{"compound": "monoclinic Hg2ZnTe2S", "space_group": "Cm", "method": "GGA-PBE", "bulk modulus [GPa]": 41}